Simulation summary

AlCo$_{4}$Ge$_{3}$ (R3) by DFT (r2SCAN) => formation enthalpy -0.16 eV per atom
HfCu4Zn (F-43m) by DFT (r2SCAN) => formation enthalpy -0.17 eV per atom